Simulation summary

transition-state theory on rev-vdW-DF2//r2SCAN+rVV10 run on clean (11-20) GaN, reaction PH3(g) → PH2* + H* (dissociative adsorption; PH2 goes to the Ga atom and H to the N atom) at two bonded surface atoms (bare Ga and bare N), 1.14 nm² cell (remark: r2SCAN+rVV10 missed its lab check on barriers) finished: log10 of the pseudo-first-order rate constant (s⁻¹) for reaction of a free site with the gas at 1 Torr and 700 °C = 1.6, log10 of the pseudo-first-order rate constant (s⁻¹) for reaction of a free site with the gas at 1 Torr and 900 °C = 1.9, log10 of the pseudo-first-order rate constant (s⁻¹) for reaction of a free site with the gas at 1 Torr and 1100 °C = 2.2, base-10 logarithm of the forward reaction rate constant (s⁻¹) from the adsorbed complex at 700 °C = 7.7, base-10 logarithm of the forward reaction rate constant (s⁻¹) from the adsorbed complex at 900 °C = 8.6, base-10 logarithm of the forward reaction rate constant (s⁻¹) from the adsorbed complex at 1100 °C = 9.3
transition-state theory on RPBE//r2SCAN+rVV10 run on otherwise clean (110)-oriented AlSb surface, reaction PH3(g) + CH3* → PH2* + CH4(g) (exchange with a surface group; the molecule's H atom bonds to the surface group's C atom, and the rest of the molecule stays on the surface) at a surface Al atom, a neighbouring Sb bears H, 1.61 nm² cell (remark: not checked against measurements; the barrier may be largely the molecule's release from another site) finished: log10 of the gas-surface reaction rate in s⁻¹ per free site at a reactant gas pressure of 1 Torr and 400 °C = -4.8, log10 of the gas-surface reaction rate in s⁻¹ per free site at a reactant gas pressure of 1 Torr and 550 °C = -3.6, log10 of the gas-surface reaction rate in s⁻¹ per free site at a reactant gas pressure of 1 Torr and 700 °C = -2.7, log10 of the surface reaction rate constant in s⁻¹, starting from the adsorbed state, at 400 °C = 2.4, log10 of the surface reaction rate constant in s⁻¹, starting from the adsorbed state, at 550 °C = 4.1, log10 of the surface reaction rate constant in s⁻¹, starting from the adsorbed state, at 700 °C = 5.3
transition-state theory on RPBE//r2SCAN+rVV10 run on otherwise H-saturated Ge(001)(2×1), reaction SiF4(g) → SiF3* + F* (dissociative adsorption) at the two atoms of one dimer (bare Ge and bare Ge), 2.56 nm² cell (remark: r2SCAN+rVV10 missed its lab check on barriers) finished: log10 of the gas-surface reaction rate in s⁻¹ per free site at a reactant gas pressure of 1 Torr and 300 °C = -7.1, log10 of the gas-surface reaction rate in s⁻¹ per free site at a reactant gas pressure of 1 Torr and 400 °C = -5.8, log10 of the gas-surface reaction rate in s⁻¹ per free site at a reactant gas pressure of 1 Torr and 500 °C = -4.7
transition-state theory on HSE06-D3(BJ)//r2SCAN+rVV10 run on hydroxylated α-Al2O3(0001), with 5.1 terminal OH and 5.1 bridging OH per nm², reaction O-H* + Si2Cl6 → O-Si(SiCl3)Cl2* + HCl (first ligand exchange; SiCl3 = trichlorosilyl), 1.37 nm² cell (remark: r2SCAN+rVV10 missed its lab check on barriers; a higher saddle may lie on the way) finished: log10 of the pseudo-first-order rate constant (s⁻¹) for reaction of a free site with the gas at 1 Torr and 200 °C = 4.0, log10 of the pseudo-first-order rate constant (s⁻¹) for reaction of a free site with the gas at 1 Torr and 300 °C = 3.2, log10 of the pseudo-first-order rate constant (s⁻¹) for reaction of a free site with the gas at 1 Torr and 400 °C = 2.6, base-10 logarithm of the forward reaction rate constant (s⁻¹) from the adsorbed complex at 100 °C = 9.8, base-10 logarithm of the forward reaction rate constant (s⁻¹) from the adsorbed complex at 200 °C = 10.1, base-10 logarithm of the forward reaction rate constant (s⁻¹) from the adsorbed complex at 300 °C = 10.4
transition-state theory on rev-vdW-DF2//r2SCAN+rVV10 run on (111)-oriented Si surface capped with H atoms, reaction Si3H8(g) + H* → Si2H5* + SiH4(g) (exchange with a surface group; the molecule's Si atom gives one of its own H atoms to the leaving group, and takes the surface's) at a surface Si atom, 1.15 nm² cell (remark: not checked against measurements) finished: log10 of the pseudo-first-order rate constant (s⁻¹) for reaction of a free site with the gas at 1 Torr and 400 °C = -8.2, log10 of the pseudo-first-order rate constant (s⁻¹) for reaction of a free site with the gas at 1 Torr and 600 °C = -5.9, log10 of the pseudo-first-order rate constant (s⁻¹) for reaction of a free site with the gas at 1 Torr and 800 °C = -4.5, log10 of the pseudo-first-order rate constant (s⁻¹) for reaction of a free site with the gas at 1 Torr and 1000 °C = -3.4, base-10 logarithm of the forward reaction rate constant (s⁻¹) from the adsorbed complex at 400 °C = 0.4, base-10 logarithm of the forward reaction rate constant (s⁻¹) from the adsorbed complex at 600 °C = 3.0
transition-state theory on rev-vdW-DF2//r2SCAN+rVV10 run on hydroxylated (101) face of α-cristobalite (SiO2) bearing 4.9 Q³ silanols per nm², etch step (*NH)SiF(CH3)2 + H2O(g) → *NH2 + SiF(CH3)2(OH)(g) (H2O breaking the last Si-N back bond), 1.63 nm² cell (remark: r2SCAN+rVV10 missed its lab check on barriers) finished: log₁₀[r(1 Torr, 25 °C)/s⁻¹] for reaction from the gas phase (r per free site) = -6.9, log₁₀[r(1 Torr, 250 °C)/s⁻¹] for reaction from the gas phase (r per free site) = -3.0, log₁₀[r(1 Torr, 600 °C)/s⁻¹] for reaction from the gas phase (r per free site) = -0.7, log10 k (k in s⁻¹, reaction from the adsorbed state, 25 °C) = -3.8, log10 k (k in s⁻¹, reaction from the adsorbed state, 250 °C) = 3.3, log10 k (k in s⁻¹, reaction from the adsorbed state, 600 °C) = 7.1
transition-state theory on r2SCAN+rVV10 run on otherwise H-passivated diamond(001)-2×1, reaction H(g) + NH2* → NH* + H2(g) (abstraction by a radical) at a surface C atom, a neighbouring C bears H, 1.01 nm² cell (remark: this method missed its lab check on barriers) finished: log10 of the gas-surface reaction rate in s⁻¹ per free site at a reactant gas pressure of 1 Torr and 700 °C = 5.2, log10 of the gas-surface reaction rate in s⁻¹ per free site at a reactant gas pressure of 1 Torr and 900 °C = 5.2, log10 of the gas-surface reaction rate in s⁻¹ per free site at a reactant gas pressure of 1 Torr and 1100 °C = 5.2
transition-state theory on HSE06-D3(BJ)//r2SCAN+rVV10 run on clean InN(0001) with a 2×2 In-adatom reconstruction, reaction C3H8(g) → CH(CH3)2* + H* (dissociative adsorption; CH(CH3)2 goes to the In adatom and H to the In rest atom) at an adatom and the nearest rest atom (bare In and bare In), 1.30 nm² cell (remark: r2SCAN+rVV10 missed its lab check on barriers; the path was followed in a higher electronic state) finished: log10 of the gas-surface reaction rate in s⁻¹ per free site at a reactant gas pressure of 1 Torr and 400 °C = -7.7, log10 of the gas-surface reaction rate in s⁻¹ per free site at a reactant gas pressure of 1 Torr and 550 °C = -6.0, log10 of the gas-surface reaction rate in s⁻¹ per free site at a reactant gas pressure of 1 Torr and 700 °C = -4.7
transition-state theory on RPBE//r2SCAN+rVV10 run on 4H-SiC(0001), with one OH on each top Si atom, reaction O-H* + TiCl4 → O-TiCl3* + HCl (first ligand exchange), 0.98 nm² cell (remark: r2SCAN+rVV10 missed its lab check on barriers; a higher saddle may lie on the way; on the hexagonally stacked one of this polytype's two terraces) finished: log10 of the pseudo-first-order rate constant (s⁻¹) for reaction of a free site with the gas at 1 Torr and 100 °C = -28.1, log10 of the pseudo-first-order rate constant (s⁻¹) for reaction of a free site with the gas at 1 Torr and 200 °C = -22.2, log10 of the pseudo-first-order rate constant (s⁻¹) for reaction of a free site with the gas at 1 Torr and 300 °C = -18.4, log10 of the pseudo-first-order rate constant (s⁻¹) for reaction of a free site with the gas at 1 Torr and 400 °C = -15.7
transition-state theory on HSE06-D3(BJ)//r2SCAN+rVV10 run on clean (10-10) AlN, reaction PH3(g) → PH2* + H* (dissociative adsorption; PH2 goes to the Al atom and H to the N atom) at two bonded surface atoms (bare Al and bare N), 1.23 nm² cell (remark: r2SCAN+rVV10 missed its lab check on barriers) finished: log10 of the pseudo-first-order rate constant (s⁻¹) for reaction of a free site with the gas at 1 Torr and 1100 °C = 4.2, log10 of the pseudo-first-order rate constant (s⁻¹) for reaction of a free site with the gas at 1 Torr and 1350 °C = 4.1, log10 of the pseudo-first-order rate constant (s⁻¹) for reaction of a free site with the gas at 1 Torr and 1600 °C = 4.0, base-10 logarithm of the forward reaction rate constant (s⁻¹) from the adsorbed complex at 1100 °C = 10.1, base-10 logarithm of the forward reaction rate constant (s⁻¹) from the adsorbed complex at 1350 °C = 10.6, base-10 logarithm of the forward reaction rate constant (s⁻¹) from the adsorbed complex at 1600 °C = 11.0
transition-state theory on ωB97M-V//r2SCAN+rVV10 run on otherwise clean 2×2 reconstruction of the GaAs(111)A face, reaction PH3(g) + Cl* → PH2* + HCl(g) (exchange with a surface group; the molecule's H atom bonds to the surface group's Cl atom, and the rest of the molecule stays on the surface) at a surface Ga atom, a neighbouring As bears H, 1.66 nm² cell (remark: not checked against measurements; the products lie above the transition state; the saddle may be that of another motion) finished: log10 of the gas-surface reaction rate in s⁻¹ per free site at a reactant gas pressure of 1 Torr and 400 °C = -4.6, log10 of the gas-surface reaction rate in s⁻¹ per free site at a reactant gas pressure of 1 Torr and 550 °C = -3.1, log10 of the gas-surface reaction rate in s⁻¹ per free site at a reactant gas pressure of 1 Torr and 700 °C = -2.0, log10 of the surface reaction rate constant in s⁻¹, starting from the adsorbed state, at 400 °C = 1.0, log10 of the surface reaction rate constant in s⁻¹, starting from the adsorbed state, at 550 °C = 3.2, log10 of the surface reaction rate constant in s⁻¹, starting from the adsorbed state, at 700 °C = 4.8
transition-state theory on r2SCAN+rVV10 run on Cl-covered Ge(001)-2×1, reaction Si2H6(g) + Cl* → SiH3* + SiH3Cl(g) (exchange with a surface group; the two bonds swap partners) at a surface Sn atom next to Ge, 2.56 nm² cell (remark: not checked against measurements) finished: log10 of the gas-surface reaction rate in s⁻¹ per free site at a reactant gas pressure of 1 Torr and 300 °C = -13.1, log10 of the gas-surface reaction rate in s⁻¹ per free site at a reactant gas pressure of 1 Torr and 400 °C = -10.9, log10 of the gas-surface reaction rate in s⁻¹ per free site at a reactant gas pressure of 1 Torr and 500 °C = -9.2, log10 of the surface reaction rate constant in s⁻¹, starting from the adsorbed state, at 300 °C = -4.1, log10 of the surface reaction rate constant in s⁻¹, starting from the adsorbed state, at 400 °C = -1.6, log10 of the surface reaction rate constant in s⁻¹, starting from the adsorbed state, at 500 °C = 0.2
transition-state theory on r2SCAN+rVV10 run on amorphous HfOF2, ligand transfer F* + SiCl2(CH3)2 → Cl* + SiFCl(CH3)2, which hands Cl to a top Hf atom (originally bonded to 6 F), 1.39 nm² cell (remark: this method missed its lab check on barriers; one site of one small amorphous model; the barrier may be largely the molecule's release from another site) finished: log10 of the rate of passing over the activation barrier in s⁻¹ per available site, gas reactant at 1 Torr, 150 °C = -2.4, log10 of the rate of passing over the activation barrier in s⁻¹ per available site, gas reactant at 1 Torr, 250 °C = -1.9, log10 of the rate of passing over the activation barrier in s⁻¹ per available site, gas reactant at 1 Torr, 350 °C = -1.6, log10 of the surface reaction rate constant in s⁻¹ at 150 °C, from the adsorbed state = 0.2, log10 of the surface reaction rate constant in s⁻¹ at 250 °C, from the adsorbed state = 2.4, log10 of the surface reaction rate constant in s⁻¹ at 350 °C, from the adsorbed state = 4.0
transition-state theory on HSE06-D3(BJ)//r2SCAN+rVV10 run on hydroxylated monoclinic ZrO2(-111), with 4.5 bridging OH per nm², reaction O-Zr(OtBu)3* + H2O → O-Zr(OH)(OtBu)2* + tBuOH (co-reactant's ligand exchange; following O-H* + Zr(OtBu)4 → O-Zr(OtBu)3* + tBuOH; the grafted Zr is bonded to two O of the surface), 1.33 nm² cell (remark: r2SCAN+rVV10 missed its lab check on barriers; a higher saddle may lie on the way; the barrier may be largely the molecule's release from another site) finished: log10 of the pseudo-first-order rate constant (s⁻¹) for reaction of a free site with the gas at 1 Torr and 300 °C = 2.0, log10 of the pseudo-first-order rate constant (s⁻¹) for reaction of a free site with the gas at 1 Torr and 400 °C = 1.9, base-10 logarithm of the forward reaction rate constant (s⁻¹) from the adsorbed complex at 100 °C = -1.3, base-10 logarithm of the forward reaction rate constant (s⁻¹) from the adsorbed complex at 200 °C = 1.7, base-10 logarithm of the forward reaction rate constant (s⁻¹) from the adsorbed complex at 300 °C = 3.6, base-10 logarithm of the forward reaction rate constant (s⁻¹) from the adsorbed complex at 400 °C = 5.0
transition-state theory on HSE06-D3(BJ)//r2SCAN+rVV10 run on hydroxylated monoclinic HfO2(-111), with 2.3 terminal OH and 2.3 bridging OH per nm², reaction O-H* + ZnMe2 → O-ZnMe* + CH4 (first ligand exchange), 1.31 nm² cell (remark: r2SCAN+rVV10 missed its lab check on barriers; the reference surface relaxed to a lower form) finished: log10 of the pseudo-first-order rate constant (s⁻¹) for reaction of a free site with the gas at 1 Torr and 400 °C = 4.3, base-10 logarithm of the forward reaction rate constant (s⁻¹) from the adsorbed complex at 100 °C = 0.9, base-10 logarithm of the forward reaction rate constant (s⁻¹) from the adsorbed complex at 200 °C = 3.6, base-10 logarithm of the forward reaction rate constant (s⁻¹) from the adsorbed complex at 300 °C = 5.4, base-10 logarithm of the forward reaction rate constant (s⁻¹) from the adsorbed complex at 400 °C = 6.6
transition-state theory on HSE06-D3(BJ)//r2SCAN+rVV10 run on β-Si3N4(0001) with 6.0 F and 6.0 NH per nm², etch step (*N)2SiF2 + CF4(g) → (*N)SiF3 + *N(CF3) (CF4 breaking the Si-N back bond; once the site has reacted with 1 HF; the site also has a dative bond to *NH2), 1.50 nm² cell (remark: r2SCAN+rVV10 missed its lab check on barriers) finished: log₁₀[r(1 Torr, 25 °C)/s⁻¹] for reaction from the gas phase (r per free site) = -60.0, log₁₀[r(1 Torr, 250 °C)/s⁻¹] for reaction from the gas phase (r per free site) = -33.7, log₁₀[r(1 Torr, 600 °C)/s⁻¹] for reaction from the gas phase (r per free site) = -19.5, log10 k (k in s⁻¹, reaction from the adsorbed state, 25 °C) = -51.6
transition-state theory on r2SCAN+rVV10 run on clean InSb(110), reaction AsH3(g) → AsH2* + H* (dissociative adsorption; AsH2 goes to the In atom and H to the Sb atom) at two bonded surface atoms (bare In and bare Sb), 1.80 nm² cell (remark: this method missed its lab check on barriers) finished: log10 of the gas-surface reaction rate in s⁻¹ per free site at a reactant gas pressure of 1 Torr and 300 °C = -2.9, log10 of the gas-surface reaction rate in s⁻¹ per free site at a reactant gas pressure of 1 Torr and 400 °C = -2.0, log10 of the gas-surface reaction rate in s⁻¹ per free site at a reactant gas pressure of 1 Torr and 500 °C = -1.3, log10 of the surface reaction rate constant in s⁻¹, starting from the adsorbed state, at 300 °C = 2.3, log10 of the surface reaction rate constant in s⁻¹, starting from the adsorbed state, at 400 °C = 3.8, log10 of the surface reaction rate constant in s⁻¹, starting from the adsorbed state, at 500 °C = 4.9
transition-state theory on HSE06-D3(BJ)//r2SCAN+rVV10 run on OH/H-terminated Si0.5Ge0.5(100), OH on the dimer Si and H on the dimer Ge, alternating sides along the row, reaction O-H* + ZnEt2 → O-ZnEt* + C2H6 (first ligand exchange), 1.22 nm² cell (remark: r2SCAN+rVV10 missed its lab check on barriers; one random arrangement of the alloy) finished: log10 of the gas-surface reaction rate in s⁻¹ per free site at a reactant gas pressure of 1 Torr and 100 °C = 0.3, log10 of the gas-surface reaction rate in s⁻¹ per free site at a reactant gas pressure of 1 Torr and 200 °C = 0.2, log10 of the gas-surface reaction rate in s⁻¹ per free site at a reactant gas pressure of 1 Torr and 300 °C = 0.2, log10 of the gas-surface reaction rate in s⁻¹ per free site at a reactant gas pressure of 1 Torr and 400 °C = 0.1, log10 of the surface reaction rate constant in s⁻¹, starting from the adsorbed state, at 100 °C = 2.7, log10 of the surface reaction rate constant in s⁻¹, starting from the adsorbed state, at 200 °C = 4.8
transition-state theory on rev-vdW-DF2//r2SCAN+rVV10 run on clean (110) InP, reaction Bi(CH3)3(g) → Bi(CH3)2* + CH3* (dissociative adsorption; Bi(CH3)2 goes to the P atom and CH3 to the In atom) at two bonded surface atoms (bare In and bare P), 1.47 nm² cell (remark: r2SCAN+rVV10 missed its lab check on barriers) finished: log10 of the pseudo-first-order rate constant (s⁻¹) for reaction of a free site with the gas at 1 Torr and 400 °C = -3.1, log10 of the pseudo-first-order rate constant (s⁻¹) for reaction of a free site with the gas at 1 Torr and 550 °C = -2.3, log10 of the pseudo-first-order rate constant (s⁻¹) for reaction of a free site with the gas at 1 Torr and 700 °C = -1.8, base-10 logarithm of the forward reaction rate constant (s⁻¹) from the adsorbed complex at 400 °C = 3.0, base-10 logarithm of the forward reaction rate constant (s⁻¹) from the adsorbed complex at 550 °C = 4.7, base-10 logarithm of the forward reaction rate constant (s⁻¹) from the adsorbed complex at 700 °C = 5.9
transition-state theory on RPBE//r2SCAN+rVV10 run on hydroxylated bixbyite In2O3(111) with 3.4 bridging OH/nm², reaction O-GaEt2* + H2O → O-GaEt(OH)* + C2H6 (co-reactant's ligand exchange; following O-H* + GaEt3 → O-GaEt2* + C2H6; the grafted Ga is bonded to one O and one OH of the surface), 1.78 nm² cell (remark: r2SCAN+rVV10 missed its lab check on barriers; a higher saddle may lie on the way; the barrier may be largely the molecule's release from another site) finished: log10 of the gas-surface reaction rate in s⁻¹ per free site at a reactant gas pressure of 1 Torr and 200 °C = -5.5, log10 of the gas-surface reaction rate in s⁻¹ per free site at a reactant gas pressure of 1 Torr and 300 °C = -4.2, log10 of the gas-surface reaction rate in s⁻¹ per free site at a reactant gas pressure of 1 Torr and 400 °C = -3.3, log10 of the surface reaction rate constant in s⁻¹, starting from the adsorbed state, at 100 °C = -0.6, log10 of the surface reaction rate constant in s⁻¹, starting from the adsorbed state, at 200 °C = 2.3, log10 of the surface reaction rate constant in s⁻¹, starting from the adsorbed state, at 300 °C = 4.1
transition-state theory on RPBE//r2SCAN+rVV10 run on bare α-MoO3(010), etch step F2(g) → F (near the surface, with no covalent bond to it) + F (on 1 Mo) (F2 breaking its F-F bond), 1.29 nm² cell (remark: not checked against measurements; the slab may be too thin) finished: log10 of the rate of passing over the activation barrier in s⁻¹ per available site, gas reactant at 1 Torr, 25 °C = -19.4, log10 of the rate of passing over the activation barrier in s⁻¹ per available site, gas reactant at 1 Torr, 250 °C = -10.0, log10 of the rate of passing over the activation barrier in s⁻¹ per available site, gas reactant at 1 Torr, 600 °C = -4.9
transition-state theory on RPBE//r2SCAN+rVV10 run on monolayer MoS2, with one top S in 16 missing, etch step PF3(g) → F (on 2 Mo) + PF2 (near the surface, with no covalent bond to it) (PF3 breaking its P-F bond), 1.40 nm² cell (remark: not checked against measurements; its electronic state is in doubt) finished: log₁₀[r(1 Torr, 25 °C)/s⁻¹] for reaction from the gas phase (r per free site) = -33.6, log₁₀[r(1 Torr, 250 °C)/s⁻¹] for reaction from the gas phase (r per free site) = -18.1, log₁₀[r(1 Torr, 600 °C)/s⁻¹] for reaction from the gas phase (r per free site) = -9.7